Simulation summary

goslarite (ZnSO4·7H2O)
functional: PBE+D3
second-order elastic constant C33: 37.7 GPa
second-order elastic constant C44: 12.6 GPa
second-order elastic constant C66: 19.2 GPa